Calculated properties

formula & space group & system & theory & remark & result \\
\hline
tetragonal TiBaO$_3$ & - & arsenic at the titanium position & DD-RSH-CAM & the perfect host is probably unstable at 0 K; this method missed its lab check & (-/+) CTL above the VBM 2.97 eV; (-/+) CTL below the CBM 1.39 eV \\
gaseous SnCl4(py) & - & name: tetrachloro(pyridine)tin & binary-encounter-Bethe (BEB) theory on Hartree-Fock orbitals with an ωB97M-V threshold & not checked against measurements & electron collisional ionisation rate coefficient in a Maxwellian plasma with kT_e = 2 eV 4.1e-16 m³/s; electron collisional ionisation rate coefficient in a Maxwellian plasma with kT_e = 3 eV 4.1e-15 m³/s; electron collisional ionisation rate coefficient in a Maxwellian plasma with kT_e = 5 eV 3.1e-14 m³/s; electron collisional ionisation rate coefficient in a Maxwellian plasma with kT_e = 10 eV 1.7e-13 m³/s \\
bare TiN(100) versus methylated amorphous SiO2 (a model of SiOCH), with 2.8 Si-CH3 and 1.4 OH per nm² & - & initial uptake of bis(ethylcyclopentadienyl)ruthenium after the inhibitor trimethoxy(phenyl)silane (100 Pa; a layer with a one-molecule gap in each cell wherever it stays), at 10 Pa precursor & transition-state theory on r2SCAN+rVV10 (no better than guessing on published processes) & this method missed its lab check on sticking probabilities; first steps on ideal surfaces, not a film's selectivity; one patch of a glass that a learned potential made; the slab may have a lower form; this approach missed its lab check on selectivity; uptake on SiOCH may be too high; uptake on TiN(100) is rough & orders of magnitude in uptake-rate ratio, TiN(100) over SiOCH, at 250 °C 16.2 \\
gas-phase reaction [ZnCl(OEt)]2 → 2 ZnCl(OEt) & - & - & r2SCAN-D4//PBE0-D3(BJ) & not checked against measurements & dissociation enthalpy at 298 K 183.2 kJ mol⁻¹ \\
Mo3Si & Pm-3n & O migration by the interstitial mechanism & r2SCAN+rVV10 + harmonic transition-state theory on rescaled r2SCAN geometries and vibrations & not checked against measurements & log10 of the diffusion coefficient in m²/s at 100 °C -18.2; log10 of the diffusion coefficient in m²/s at 400 °C -13.0; log10 of the diffusion coefficient in m²/s at 800 °C -10.6; apparent activation energy of the diffusion coefficient at 400 °C 0.85 eV; common logarithm of the diffusion frequency factor D₀ in m²/s at 400 °C -6.6 \\
m-HfO$_2$ & - & defect pair of niobium at the hafnium position and a vacant oxygen site, O site, CN = 3 (Hf), d$_{avg}$ = 2.08 Å, M = 1 μB (q = +2), 0 μB (q = +1) & DD-r2SCAN & a lower electronic state was found; the host also self-traps holes; such barriers missed their lab check, and real ones can be far lower & hole capture barrier E$_b$ (classical, CCD, initial charge state q = +1) 2.30 eV; hole capture barrier from Marcus theory (initial charge state +1) 2.08 eV \\
N on O's site in amorphous In-Ga-Zn oxide (In:Ga:Zn = 3:1:1) & - & at an O site originally bonded to In at 2.12 Å, In at 2.24 Å, In at 2.34 Å, In at 2.37 Å & DD-PBE0 & a learned potential made the glass; not checked against measurements, and a related check on crystals missed; a single hole may be bound too weakly; one site in one model; includes a lasting rearrangement of the glass & correlation energy U -0.76 eV \\
hydrolytic cleavage of the silicon–nitrogen bond of the SiCN model compound Si(CH$_2$SiH$_3$)(OH)$_2$-NHSiH$_3$ by H2O in an aqueous medium & - & 3 additional explicit water molecules, pure water, direct pathway without an adduct & ωB97M-V/SMD//B3LYP-D4 & this method missed its lab check & ΔE$_{elec}$ of the reactant complex vs. separated reactants -41.1 kJ mol⁻¹; electronic energy of the transition state relative to the separated reactants (Si-O forms, Si-N breaks and 3 H transfers) 37.6 kJ/mol; electronic energy change from the isolated reactants to the product complex -73.4 kJ mol⁻¹ \\